Compound & Space group & System & Method & Volume per atom [Å3/atom] \\
\hline
ordered Ba$_{0.25}$Sr$_{0.75}$S & P4/mmm & at 2 GPa & DFT-r2SCAN & 28 \\
BaPdSn$_2$ & R$\bar{3}$m & - & r²SCAN+SOC & 29 \\
YAgSSe & R$\bar{3}$m & - & DFT-r2SCAN & 23 \\
BiAlSe$_3$ & R3m & - & r²SCAN+rVV10 & 25 \\
SrZnCdF6 & P312 & +1% biaxial strain in the (0001) plane & mBEEF & 16 \\
SrLi$_2$SiTe$_4$ & I$\bar{4}$2m & +0.8% biaxial strain in the (001) plane & MACE-MPA-0 (machine-learned potential) & 30 \\
BiSeO & I4/mmm & -1% uniaxial strain along [001] & PET-OMat-S (machine-learned potential) & 21 \\
MgPb$_2$SnTe$_4$ & C2/m & at 3 GPa & DFT-PBEsol & 29 \\
La$_2$CuAgPt$_4$Zn$_4$ & P2/m & - & r²SCAN+SOC & 18 \\
InAg$_2$Bi & Pm & at 8 GPa & DFT-HSE06 & 21 \\
Ca$_2$RhCuGa & Imm2 & at 1 GPa & HISS & 21 \\
MgY$_2$Cu & Cmmm & - & r²SCAN+rVV10 & 24 \\